Calculated properties

beta-B2O3 [Cmc21], interstitial Cu by DD-RSH-CAM (remark: further charges may be stable) → charge-state transition level (+/2+) referenced to the VBM 4.53 eV, charge-state transition level (+/2+) under the CBM 8.44 eV, charge-state transition level (-/+) referenced to the VBM 8.57 eV, charge-state transition level (-/+) under the CBM 4.39 eV